Calculated properties

With HSE06 on r2SCAN geometries, we obtain for an O atom (bonded to 4 Zn; 3.17 Å from the defect) at an O vacancy (charge +2; the missing O was bonded to 4 Zn; nearest metals Zn at 2.3 Å, Zn at 2.4 Å, Zn at 2.6 Å, Zn at 3.3 Å and Zn at 3.4 Å) in a-Ga-Zn-O (cation ratio Ga:Zn = 1:5) (remark: such values missed their lab check; a learned potential made the glass; the sign means little, as η is near 1) an oxygen-17 quadrupolar coupling C_Q of 3.17 MHz.

Calculations on a F–B defect pair (F_O–B_Mg) in MgO (Fm-3m, no. 225) (charge -1, C1 but nearly Cs symmetry, atom: the defect's B, with 1 O and 3 Mg as neighbours) with DFT (r2SCAN) yield an Einstein frequency along the stiffest axis (all other atoms fixed) of 768 1/cm, a middle principal Einstein frequency of the atom with the rest of the lattice held fixed of 473 1/cm and a single-atom vibrational frequency in the softest direction with all other atoms frozen of 427 1/cm.

Calculations on a threefold-coordinated Si atom with one dangling bond and three Si neighbours, near the interface between HfO2 and Si(001) (0.7 Å into the Si from interface 2, the lower (001) face of Si against HfO2, total charge 0, reaction: Si-H + HCl → Si-Cl + H2) with hybrid DFT (HSE06) (remark: one path at one site in one model; not checked against measurements) yield a reaction energy for infinitely separated reactants and products of -0.69 eV.

With DFT (r2SCAN), we obtain for a Ga atom (neighbours O at 1.95, 1.97, 1.98 and 2.12 Å; H at 1.59 Å; nearest metal Ga at 3.02 Å; 1.59 Å from the defect) at an O vacancy holding two H (charge 0; as two H on metals; the missing O was bonded to 3 Ga; nearest metals Ga at 1.9 Å, Ga at 2.3 Å, Ga at 2.4 Å, Ga at 2.9 Å and Ga at 3.0 Å) in a-In-Ga-O (cation ratio In:Ga = 1:2) (remark: such values missed their lab check; a learned potential made the glass) a quadrupole interaction constant C_Q of the ⁷¹Ga nucleus of -23.4 MHz and an electric field gradient asymmetry parameter of 0.66.

Calculations on the dissociation of Ru(cyclo[C(CH2CH2)CHCHCHCH])* into Ru* and cyclo[C(CH2CH2)CHCHCHCH]* on the Al/Ru-terminated RuAl(110) surface with rev-vdW-DF2 (remark: this method missed its lab check; the saddle has no imaginary mode on a rigid slab; a much lower path may exist; DFT didn't follow the whole path) yield an intrinsic activation energy of the surface step, from the adsorbed reactant of 1.47 eV.

With hybrid DFT (HSE06), we obtain for a Si–B defect pair (Si_i–B_Si) in diamond cubic Si (Fd-3m, no. 227) (net spin moment: 0 μB for charge +1, 1 μB for charge 0) (remark: one charge is never the lowest (negative U)) a (+/0) CTL above the VBM of 0.98 eV and a (+/0) CTL below the CBM of 0.16 eV.

With DFT (r2SCAN), we obtain for an O–Al defect pair (O_i–Al_Si) in 4H-SiC (4H polytype, charge 0, Cs symmetry, local vibrational mode: the 2nd highest of 2, mostly of atoms other than the defect's O) (remark: may lie within the host's longitudinal optical band) a harmonic wavenumber shift on replacing ¹²C with ¹³C at a neighboring site 1.38 Å from the defect O atom of -29.4 1/cm.

Calculations on H interstitial near the Si(001) interface with SiO2 (0.5 Å deep in the Si from interface 1, bonds to 2 Si at charge +1 vs. 1 Si at charge -1) with hybrid DFT (HSE06) (remark: one site in one model; its depth differs with its charge; this method missed its lab check) yield a (0/-1) charge transition level above the VBM of amorphous SiO2 of 4.44 eV and a trap level (0/-1) below E_C of a-SiO2 of 3.03 eV.

Calculations on one nitrogen atom introduced into the amorphous Ru70Ta30 structure (in one cell, at the highest saddle of the easiest endless path, with nearby atoms Ru 1.94, Ru 2.00, Ru 2.00, Ta 2.27, Ta 2.46, Ta 2.60 Å away, without zero-point energy) with PBEsol on rescaled r2SCAN geometries (remark: not checked against measurements; for H in metallic glasses such barriers are mostly above the measured ones; a learned potential made the glass) yield a per-atom permeation barrier relative to gaseous N2 of 0.32 eV and an E_a,diff of 1.64 eV.

With r2SCAN with a full core hole, we obtain for an O atom (neighbours Zn at 1.97 Å (which has 4 O), Zn at 1.98 Å (4 O), Zn at 2.09 Å (4 O), In at 2.10 Å (6 O)) in amorphous In-Zn oxide (In:Zn = 1:5) (defect-free, quenched sample 6, 1 eV broadening, energy scale calibrated to ZnO's measured peak) (remark: such values missed their lab check; a learned potential made the glass) a rising-edge energy at 0.25 Mb in the O K-edge absorption spectrum of 532.13 eV, an E_centroid (O K-edge XAS, 528–548 eV) of 538.67 eV, an O K-edge XAS peak position (1st of 4 peaks) of 533.7 eV, an O K-edge NEXAFS peak energy (2nd peak out of 4) of 537.9 eV, a photon energy at the 3rd of 4 O K-edge absorption maxima of 543.5 eV and a location of the 4th of 4 maxima in the O K-edge absorption cross-section of 547.2 eV.

With r2SCAN+rVV10, we obtain for Hf0.5Zr0.5O2 in the monoclinic P21/c phase, anion-codoped with N (3.12% of anion sites) and F (3.12% of anion sites) (fully relaxed, single Hf16Zr16O60N2F2 SQS) (remark: not checked against measurements) an average high-frequency dielectric constant ε_∞ of 4.76.

Calculations on an O atom (bonded to 1 Ga and 3 Zn; 3.26 Å from the defect) at an O vacancy with one H 2.4 Å away (charge -1; as H on metal; the missing O was bonded to 1 Ga and 2 Zn; the metals nearest to the vacant site are Ga at 1.4 Å, Zn at 1.6 Å, Zn at 1.7 Å, Ga at 3.3 Å and Ga at 3.4 Å) in amorphous Ga-Zn oxide (Ga:Zn = 1:1) with HSE06 on r2SCAN geometries (remark: such values missed their lab check; a learned potential made the glass; metals trap two of the electrons) yield an oxygen-17 quadrupolar coupling C_Q of -2.41 MHz.

Calculations on K on Si's site in beta-Si3N4 (P63/m) (charge -3, K relaxed off the site, like an interstitial beside a vacancy, no free-carrier scattering, 1e20 defects/cm³) with HSE06 (partly with r2SCAN force constants) + T-matrix and Boltzmann transport (remark: the same calculation in r2SCAN missed its lab check on dopants that give free carriers; this method makes the pure crystal's conductivity far too high; rough, as a distortion around the defect is nearly unstable) yield a mean phonon-defect scattering rate at 2 THz (mass perturbation only) of 0.020 ns⁻¹, a mean phonon-defect scattering rate at 3 THz (mass perturbation only) of 0.15 ns⁻¹, a mean phonon-defect scattering rate at 4 THz (mass perturbation only) of 0.38 ns⁻¹, a mean phonon-defect scattering rate at 6 THz (mass perturbation only) of 3.1 ns⁻¹, a mean phonon-defect scattering rate at 8 THz (mass perturbation only) of 9.3 ns⁻¹ and a mean phonon-defect scattering rate at 12 THz (mass perturbation only) of 9.4 ns⁻¹.

Calculations on the ligand transfer F* + Ga(NMe2)3 → NMe2* + GaF(NMe2)2, which hands NMe2 to a top In atom (originally bonded to 3 O and 3 F) on fluorinated In2O3(111) surface of the bixbyite phase at a F coverage of 3.4 nm⁻² (1.78 nm^2 surface supercell) with HSE06-D3(BJ)//r2SCAN+rVV10 (remark: not checked against measurements; its electronic state is in doubt) yield a reaction energy with products still adsorbed, relative to the separated reactants of -1.32 eV.

Calculations on Se-site O in ordered GeSe0.25S0.75 (P-1, no. 2) (ordered alloy) with r2SCAN+rVV10 yield a distance between O and its nearest neighbor Ge in the 0 charge state of 1.99 Å, a magnitude of the O displacement from its lattice site for defect charge 0 of 0.61 Å, a distance between O and its nearest neighbor Ge in the -2 charge state of 1.95 Å and a magnitude of the O displacement from its lattice site for defect charge -2 of 1.33 Å.

Calculations on O-site F in wurtzite BeO (net spin moment: 0 μB for charge +1, 1 μB for charge 0) with hybrid DFT (HSE06) (remark: one charge is never the lowest (negative U); the carrier changes its orbital on the way; from an extrapolated curve; such barriers missed their lab check, and real ones can be far lower) yield a Marcus-theory energy barrier to electron capture, initial charge +1 of 0.11 eV.

With optB86b-vdW on r2SCAN geometries, we obtain for Ni-site Cd in Ni2Si (Pnma, no. 62) (lowest-energy inequivalent site) (remark: not checked against measurements) a solution energy of Cd relative to bulk Cd and bulk Ni of 2.57 eV.

Calculations on an excess Mo atom in non-crystalline Ta3N5 (q = +6, E_F = E_g/2 above the VBM, average of the lowest-energy sites of all cells) with HSE06 on r2SCAN geometries (remark: not checked against measurements; a learned potential made the glass) yield a formation energy with μ_Mo set to the energy of an isolated Mo atom of -8.71 eV.

Calculations on thermal ALD of Ir on Ir(100) using Ir(EtCp)(COD) and CH3OH (doses: 10 Pa for 2 s then 100 Pa for 10 s, with 5 s purges, cod: 1,5-cyclooctadiene) with a mean-field microkinetic model on RPBE//rev-vdW-DF2 (worse than guessing on published processes) (remark: this model missed its lab check; the model has no sink for the precursor's carbon, so any that stays limits growth; no growth of Ir; that may be false, as this functional puts deposition too far uphill) yield a net Ir growth per cycle at 100 °C of 0.00 atoms/nm², a net Ir growth per cycle at 200 °C of 0.00 atoms/nm², a net Ir growth per cycle at 300 °C of 0.00 atoms/nm² and a net Ir growth per cycle at 400 °C of 0.00 atoms/nm².

Calculations on the reaction H2(g) + C2H5* → H* + C2H6(g) (exchange with a surface group; the molecule's H atom bonds to the surface group's C atom, and the rest of the molecule stays on the surface) at a surface In atom on otherwise clean InN(11-20) (a neighbouring N bears H, 1.40 nm² cell) with transition-state theory on r2SCAN+rVV10 (remark: not checked against measurements) yield a log10(rate/s⁻¹) per free site from the gas at 1 Torr, 400 °C of -6.3, a log10(rate/s⁻¹) per free site from the gas at 1 Torr, 550 °C of -4.5 and a log10(rate/s⁻¹) per free site from the gas at 1 Torr, 700 °C of -3.3.

Calculations on the band of the symmetric N-C stretch of CH3 bonded to N (mixed with the bend of OH bonded to two Al; rock of CH3 bonded to N; one mode per cell) at the reacting site after the step O-H* + SiMe2(NMe2)2 → O-SiMe2(NMe2)* + HNMe2 on α-Al2O3(0001) (hydroxylated, bridging OH: 15.3 nm⁻²) (supercell cross-section 1.4 nm²) with r2SCAN+rVV10 (remark: such values missed their lab check in r2SCAN+rVV10; the product may have lower forms) yield a harmonic frequency of 980 1/cm.

With optB88-vdW on rev-vdW-DF2 geometries, we obtain for an ordered monolayer of the carboxylic acid C12H24O3 (R-COOH → RCOO* + ½ H2, R = 11-hydroxyundecyl) on adsorbate-free Ag(111) surface (packing density 3.97 molecules/nm², 2 per supercell) (remark: not checked against measurements; noisy by about 0.05 eV) a substrate workfunction (WF) before SAM deposition of 4.79 eV.

With hybrid DFT (HSE06), we obtain for a vacant O site near the interface of orthorhombic-phase HfO2(100) on amorphous SiO2 (site 0.3 Å inside orthorhombic HfO2, counted from interface 1, coordinated to 2 Hf and 1 Si) (remark: one site in one model; this method missed its lab check) a Fermi contact coupling of 29Si at the atom carrying the most spin, charge state -1 of 9.9 MHz.

With DFT (r2SCAN), we obtain for polar orthorhombic (Pca21) ZrO2 with Gd on 12.5% of the cation sites and F on 6.25% of the anion sites (stress-free, one quasi-random Zr28Gd4O60F4 cell, uniform polarization reversal through the tetragonal structure) (remark: not checked against measurements; the tetragonal structure is distorted) a polarization reversal barrier of 43.3 meV per formula unit, an energy of the switched state referenced to the as-built state, dopants staying on the same sites of 20.2 meV per formula unit and a P_s = ΔP/2 along the c axis of 45.1 μC/cm².

With B2GP-PLYP-D3(BJ)//ωB97X-D3(BJ), we obtain for the gas-phase dissociative electron attachment e⁻ + AsCl2(OiPr) → AsCl2⁻ + OiPr (remark: not checked against measurements; a ground state's spin is unsure) an E_th (thermochemical, 0 K) of 1.62 eV.

With RPBE, we obtain for an ordered substitutional alloy with C occupying 1/16 of the Ge sites in Ge (Fd-3m, no. 227) (charge-neutral Ge15C cell with F-43m symmetry, sheared on the (111) plane in the [11-2] direction, remaining stresses relaxed to zero) (remark: not checked against measurements; earlier instabilities weren't tested) an ideal shear strength τ_max (first peak of true stress vs. strain) of 4.65 GPa, an engineering shear strain γ_m corresponding to the stress maximum of 24.5 % and a Δτ_ideal/τ_ideal(pure host) of -6.0 %.

Calculations on the Si/Ti-terminated (210) face of TiSi with one gallium atom substituted at a top-layer silicon site (b shortest, a longest axis (b < c < a)) with RPBE on rescaled rev-vdW-DF2 geometries (remark: the same calculation in rev-vdW-DF2 missed its lab check on pure metals) yield a substitutional impurity formation energy (μ_Ga set by gaseous GaH3 minus 3/2 H2, μ_Si by bulk solid Si) of -0.60 eV and a solute segregation energy (zero at the corresponding site 5.0 Å deep, negative where this site is more stable) of -0.10 eV.

With DFT (r2SCAN), we obtain for Si-site Nb in TiSi2 (Cmcm, no. 63) (lowest-energy inequivalent site, rich limits bounded by the elemental phases or spontaneous vacancy formation, competing compounds not considered) (remark: not checked against measurements) a dissolution energy of Nb from bulk Nb (Ti-rich) of 0.24 eV and a dissolution energy of Nb from bulk Nb (Si-rich) of 0.95 eV.

Calculations on the Langmuir–Hinshelwood reaction of TaNI3* with H* yielding TaNI2* and HI* on N-terminated epsilon-TaN(10-11) with optB88-vdW//rev-vdW-DF2 (remark: this method puts whole depositions too far uphill) yield a reaction energy with each species adsorbed separately of 1.94 eV.

Calculations on a Zn atom (bonded to 4 O and 1 H; to 5 O without the defect; 2.15 Å from the defect) at an O vacancy holding one H (charge -1; as H on metal; the missing O was bonded to 2 In and 2 Zn; nearest metals Zn at 1.8 Å, In at 1.8 Å, Zn at 2.3 Å, In at 2.3 Å and Zn at 3.3 Å) in a-In-Zn-O (cation ratio In:Zn = 2:1) with DFT (r2SCAN) (remark: not checked against measurements; a learned potential made the glass; the structure isn't a minimum in HSE06; it may ionize in a larger cell; metals trap two of the electrons, and in HSE06 such forms are almost never as stable as charge +1; without the cell's charged background, about 0.2 eV higher per unit of positive charge; with the core hole its sign may differ) yield an initial-state zinc 1s core-electron binding energy minus its mean value in the film without defects of -0.04 eV and an initial-state Zn 1s core-level binding energy shift relative to the same atom in the defect-free structure of 0.42 eV.

Calculations on the reaction cyclo[CH2CH2CHCHCH]* → CpH* + H* on Al/Cu-terminated θ-CuAl2(101) with rev-vdW-DF2 (remark: not checked against measurements) yield a reaction energy with each species adsorbed separately of 0.39 eV.

With r2SCAN on HSE06 geometries, we obtain for La on Hf's site next to Zr on Hf's site in monoclinic HfO2 (P21/c) (charge 0, spin 1/2, about C1 symmetry, nucleus: Hf with 7 O at 2.02 to 2.46 Å, 2.04 Å from the atom with the most spin) (remark: the isotropic part lacks core polarization) a ¹⁷⁷Hf Fermi contact hyperfine interaction of -19.0 MHz and an axial part (A∥ − A_iso)/2 of the ¹⁷⁷Hf hyperfine tensor of -0.81 MHz.